First-principles data

Compound	Symmetry	Method	Result	experiment
RhPtGe2	Pmc21	DFT-r2SCAN	Rh 4d projected DOS at the Fermi level (states/eV per Rh atom) 0.19; Pt 5d projected DOS at the Fermi level (states/eV per Pt atom) 0.12; Ge 4s projected DOS at the Fermi level (states/eV per Ge atom) 0.025; Ge 4p projected DOS at the Fermi level (states/eV per Ge atom) 0.12	-
NaCaAlF6·H2O	P21/c	DFT-r2SCAN	energy above hull (E_hull) 0.0 meV/atom; cohesive energy 4.77 eV atom⁻¹; theoretical density 3.02 g cm⁻³	density = 2.981 g/cm³ (thomsenolite, single crystal, specific gravity, average of two measurements)
Na8AmSi6O18	R-3m	r²SCAN shifted to the HSE06 gap	refractive index perpendicular to the c axis at 589 nm 1.60; refractive index at 589 nm for light polarized along c 1.61	-
CaZn3Ge2	C2/m	DFT-r2SCAN	average net Bader charge per Ca atom 1.41 e; average net Bader charge per Zn atom 0.13 e; average net Bader charge per Ge atom -0.90 e	-
tin(II) bromide iodide	P3m1	r²SCAN+rVV10	heat of formation -0.7 eV atom⁻¹	-
ScRu2Si	Fm-3m	DFT-r2SCAN	d_NN(Ru–Si) 2.63 Å; d_NN(Sc–Ru) 2.63 Å	-
indium orthoniobate	Cmmm	DFT-r2SCAN	electron DOS effective mass 0.81 m0; conduction-band effective DOS at 300 K 1.8e+19 per cm³; energy difference between the first and second conduction bands 1.49 eV; effective mass of a hole (m*_h) 2.1 m0; hole DOS mass m_dh 2.0 m0; N_v at 300 K 7.1e+19 per cm³	-
pre-perovskite lead titanium oxide	-	DFT-r2SCAN	pressure derivative of the band gap -29.1 meV/GPa; computed band gap volume deformation potential 1.77 eV; computed derivative of the smallest direct gap with respect to ln V 1.77 eV; bulk modulus of elasticity 60.8 GPa	PbTiO3 (tetragonal perovskite, P4mm): bulk modulus = 82.4 GPa (powder, 298 K, Birch-Murnaghan fit, K0' fixed at 4, diamond-anvil X-ray diffraction)
LiMgScBr6	P-31c	r²SCAN+rVV10	electron effective mass in the ab plane 3.9 m0; electron effective mass along c 44 m0	-
BaNi6Ga12	R-3m	DFT-r2SCAN	imaginary part of the interband dielectric function at 0.5 eV 106; imaginary part of the interband dielectric function at 0.75 eV 63; imaginary part of the interband dielectric function at 1 eV 43; imaginary part of the interband dielectric function at 1.25 eV 40; imaginary part of the interband dielectric function at 1.5 eV 36; imaginary part of the interband dielectric function at 2 eV 25	-
Ac4N2Te2Se	C2/m	r²SCAN+rVV10 shifted to the HSE06 gap	computed onset–gap separation (E_onset − E_gap) 0.42 eV; threshold energy for direct absorption of 10 per micrometer 3.31 eV; direct-transition absorption coefficient α(589 nm) 3.8 per μm; ideal solar conversion efficiency of a 0.5 micron thick PV cell without phonon-assisted absorption 18.1 %	-
Pb2Cd3(SeO3)4I2	P2/c	r²SCAN shifted to the HSE06 gap	refractive index extrapolated to infinite wavelength 2.03; optical permittivity ε_opt 4.13; n(589 nm) 2.10; Δn (long-wavelength limit) 0.117; birefringence value (Δn) at λ = 589 nm 0.131; Abbe no. 20	-
Ni12IrGe3	P4/mmm	DFT-r2SCAN	site-projected magnetic moment of Ir 0.81 μB	-
Y7Mg	Fm-3m	DFT-r2SCAN	d_NN(Y–Mg) 3.57 Å; nearest-neighbour spacing d(Y–Y) 3.57 Å	-
Mn2PdTe4	C2/m	DFT-r2SCAN	intraband plasma frequency 2.72 eV; square root of the mean-square Fermi velocity 4.15 ×10⁵ m/s; ρλ 29.6 ×10⁻¹⁶ Ω m²; minimum plasma energy ħω_p 2.08 eV; maximum Drude plasma frequency 3.20 eV; ρλ product along the best axis 22.3 ×10⁻¹⁶ Ω m²	-
Cd2RuF8	C2/m	DFT-r2SCAN	electron DOS effective mass 30 m0; conduction-band effective DOS at 300 K 4.2e+21 per cm³; energy difference from the first conduction band to the next with the same spin 0.00 eV; hole DOS mass m_dh 29 m0; N_v at 300 K 4e+21 per cm³; energy separation to the next valence band of the same spin 0.71 eV	-
(NH4)2C4N12	C2/m	r²SCAN+rVV10 shifted to the HSE06 gap	refractive index extrapolated to infinite wavelength 1.78; optical permittivity ε_opt 3.17; n(589 nm) 1.83; Δn (long-wavelength limit) 0.555; birefringence value (Δn) at λ = 589 nm 0.626; Abbe no. 19	-
WPt6In	P4/mmm	DFT-r2SCAN	nearest-neighbour spacing d(Pt–Pt) 2.74 Å; d_NN(W–Pt) 2.74 Å; d_NN(Pt–In) 2.81 Å	-
CaCr2S4	Imma	DFT-r2SCAN	bulk modulus B 72 GPa	-
Tb2ReB6	Pbam	DFT-r2SCAN	L* (CIELAB colour) 71; a* -1; color parameter b* 0.00; CIELAB chroma 1	-
La3Rh8Pt	R-3m	DFT-r2SCAN	intraband plasma frequency 3.61 eV; square root of the mean-square Fermi velocity 3.26 ×10⁵ m/s; ρλ 13.1 ×10⁻¹⁶ Ω m²; minimum plasma energy ħω_p 2.97 eV; maximum Drude plasma frequency 3.90 eV; ρλ product along the best axis 11.6 ×10⁻¹⁶ Ω m²	-
U2Co3Ge	P63/mmc	DFT-r2SCAN	unscreened free-carrier plasma energy ħω_p 2.80 eV; lowest principal unscreened plasma frequency 2.09 eV; energy of the lowest-lying plasmon 17.31 eV; solar absorptance of an opaque sample 38 %; daylight transmittance of a 10 nm film 13 %; width of the photon-energy range with hyperbolic dispersion 0.00 eV	-
AgMgF6	P-31c	DFT-HSE06	computed smallest direct gap 2.13 eV	-
LiBaCeTe3	Cmcm	r²SCAN+rVV10	centroid of the occupied Te 5s PDOS (E_VBM = 0) -10.57 eV; electron occupation of the 5p subshell per tellurium atom 4.9; centroid of the occupied Te 5p PDOS (E_VBM = 0) -2.20 eV	-